Simulation summary

N2/Ir(111), clean surface, coverage 0.98 per nm², intact by r²SCAN+rVV10 => shortest bond from adsorbate N to surface Ir 1.92 Å, largest change in N-N bond length on adsorption 0.017 Å